* β-Ga2O3/β-(AlxGa1−x)2O3 (x = 0.625) heterojunction on a (010) β-AlGaO3 substrate: a dielectric-dependent hybrid+SOC E_c(β-Al1.25Ga0.75O3) - E_c(β-Ga2O3) 1.36 eV, calculated bandgap of β-Ga2O3 5.23 eV, calculated bandgap of β-Al1.25Ga0.75O3 6.67 eV